DFT results

According to DFT-r2SCAN, amorphous B32Ti30Ta23W15 (remark: a learned potential made the glass) has a Kubo–Greenwood electrical resistivity at room temperature of 195 μΩ-cm.